Calculations on Ga on In's site next to N on O's site in bixbyite In2O3 [Ia-3] (charge +3, spin 1, on the In site with 6 O at a mean 2.19 Å, about C1 symmetry, nucleus: In with 5 O at 2.08 to 2.17 Å, 2.9 Å from the atom with the most spin) with DD-PBE0 on HSE06 geometries (remark: the ground state is unsure) yield a quadrupole coupling eQVzz/h of ¹¹⁵In of 316 MHz and a net spin on the atom (in its Voronoi cell) of 0.009 electrons.